Calculated properties

PET-MAD-S 1.6 (machine-learned potential) run on FePSe (space group P21/c), Te substituting for P, 1 in 12 finished: substitutional energy = 1.0 eV